Computed values

formula	symmetry	system	method	result
first transition state in the aqueous cleavage of the Ti-N bond of TiF3-NH2 (a cluster model of the oxidised surface of a nitride of Ti) by F⁻	-	3 further explicit waters, etchant at 1 mol/L, a path on which the metal first binds the new group; at this point: Ti-F forms	B3LYP-D4/C-PCM	Ti–N distance to the leaving group 2.209 Å; magnitude of the imaginary vibrational frequency 140 1/cm; d(Ti–F) of the forming bond 2.781 Å; ∠(forming bond, bond to LG) 89 °
gaseous Ti(NH2)⁺	-	triplet, cation of: amidotitanium	ωB97X-D3(BJ)	d(Ti–N) 1.872 Å
first intermediate in the aqueous cleavage of the Ti-N bond of Ti(OH)3-NH2 (a cluster model of the oxidised surface of a nitride of Ti) by H2O2 (keeping its O-O bond)	-	3 further explicit waters, etchant at 1 mol/L, a path on which the metal first binds the new group; at this point: with the bond whole and a new group other than water on the metal	B3LYP-D4/C-PCM	Ti–N distance to the leaving group 2.240 Å
gas-phase ligand-exchange reaction TiBr$_{4}$ + SiH$_{3}$N(CH$_{3}$)$_{2}$ → Ti(N(CH$_{3}$)$_{2}$)Br$_{3}$ + SiH$_{3}$Br	-	-	ωB97X-D3(BJ)	length of the new titanium–nitrogen bond in the first reaction product 1.81 Å; Mayer bond order (MBO) of the newly formed Ti–N bond in the first product 1.26; Hirshfeld charge of Ti in the first product 0.36 e; Si–Br internuclear separation for the new bond in the second-listed product 2.21 Å; Mayer bond order of the new Si-Br bond in the second product 1.13; Si Hirshfeld charge (product 2) 0.31 e
reactant complex of the gas-phase ligand exchange Ti(N(CH3)2)4 + AlH3 → TiH(N(CH3)2)3 + AlH2(N(CH3)2)	-	in the singlet electronic state	ωB97X-D3(BJ)	titanium–nitrogen distance for the bond that the reaction cleaves 2.07 Å; MBO(Ti–N) for the bond broken during the reaction 0.57; aluminum–hydrogen distance for the bond that the reaction cleaves 1.61 Å; MBO(Al–H) for the bond broken during the reaction 0.88; d(Ti–H) for the bond formed by the reaction 3.21 Å; Ti–H Mayer BO (bond made in the reaction) 0.07
transition state in the aqueous cleavage of the Ti-N bond of Ti(OH)3-NHTi(OH)3 (a cluster model of the oxidised surface of a nitride of Ti) by water	-	3 further explicit waters, in pure water, hydrolysis; at this point: Ti-N breaks	B3LYP-D4/C-PCM	Ti–N distance to the leaving group 3.000 Å; magnitude of the imaginary vibrational frequency 100 1/cm
intermediate in the aqueous cleavage of the Ti-N bond of Ti(OOH)(OH)2-NHTi(OH)3 (a cluster model of titanium nitride in peroxide) by H2O2 (keeping its O-O bond)	-	3 further explicit waters, etchant at 1 mol/L, a path on which the metal first binds the new group; at this point: with the bond whole and a new group other than water on the metal	B3LYP-D4/C-PCM	Ti–N distance to the leaving group 2.114 Å
the second transition state in the aqueous cleavage of the Ti-N bond of Ti(OH)3-NHTi(OH)3 (a cluster model of the oxidised surface of a nitride of Ti) by HF2⁻ with NH4⁺	-	3 further explicit waters, etchant at 1 mol/L, its parts already together, a path on which the metal first binds the new group; at this point: Ti-F forms	B3LYP-D4/C-PCM	Ti–N distance to the leaving group 2.117 Å; magnitude of the imaginary vibrational frequency 83 1/cm; d(Ti–F) of the forming bond 3.091 Å; ∠(forming bond, bond to LG) 67 °
intermediate in the aqueous cleavage of the Ti-N bond of Ti(OH)3-NH2 (a cluster model of the oxidised surface of a nitride of Ti) by HF with H3O⁺	-	3 further explicit waters, etchant at 1 mol/L, its parts already together, a path on which the metal first binds the new group; at this point: with the bond whole and a new group other than water on the metal	B3LYP-D4/C-PCM	Ti–N distance to the leaving group 2.187 Å; Ti–F bond distance (new bond) 1.853 Å; new bond–leaving group bond angle 88 °
gaseous Ti(NH2)3	-	name: triamidotitanium	ωB97X-D3(BJ)	titanium–nitrogen distance (centre to ligand) 1.915 Å; N–Ti–N angle 120 °
gaseous Ti(NEt2)2⁻	-	doublet, anion of: bis(diethylamido)titanium	ωB97X-D3(BJ)	titanium–nitrogen distance (centre to ligand) 1.970 Å; N–Ti–N angle 138 °
Mo	Im$\bar{3}$m	Ti_Mo + N_i defect complex, 108 atoms in the defect-free supercell	r²SCAN	Ti–N distance in the lowest-energy configuration found 1.89 Å
gas-phase protolytic ligand exchange between TiCl$_{4}$ and HN(CH$_{3}$)$_{2}$ forming Ti(N(CH$_{3}$)$_{2}$)Cl$_{3}$ and HCl	-	-	ωB97X-D3(BJ)	length of the new titanium–nitrogen bond in the first reaction product 1.81 Å; Mayer bond order (MBO) of the newly formed Ti–N bond in the first product 1.24; Hirshfeld charge of Ti in the first product 0.43 e; H–Cl internuclear separation for the new bond in the second-listed product 1.28 Å; Mayer bond order of the new H-Cl bond in the second product 0.99
the first transition state in the aqueous cleavage of the Ti-N bond of Ti(OOH)(OH)2-NHTi(OH)3 (a cluster model of titanium nitride in peroxide) by H3PO4	-	3 further explicit waters, etchant at 1 mol/L, a path on which the metal first binds the new group; at this point: Ti-O forms	B3LYP-D4/C-PCM	Ti–N distance to the leaving group 2.134 Å; magnitude of the imaginary vibrational frequency 51 1/cm; d(Ti–O) of the forming bond 2.959 Å; ∠(forming bond, bond to LG) 71 °
intermediate in the aqueous cleavage of the Ti-N bond of Ti(NH2)3-NHTi(NH2)3 (a cluster model of a nitrogen-rich nitride of Ti) by HF	-	3 further explicit waters, etchant at 1 mol/L, a path on which the metal first binds the new group; at this point: with the bond whole and a new group other than water on the metal	B3LYP-D4/C-PCM	Ti–N distance to the leaving group 2.169 Å
second intermediate in the aqueous cleavage of the Ti-N bond of Ti(NH2)3-NHTi(NH2)3 (a cluster model of a nitrogen-rich nitride of Ti) by HF with H3O⁺	-	3 further explicit waters, etchant at 1 mol/L, its parts already together, a path on which the metal first binds the new group; at this point: with the bond whole and a new group other than water on the metal	B3LYP-D4/C-PCM	Ti–N distance to the leaving group 2.128 Å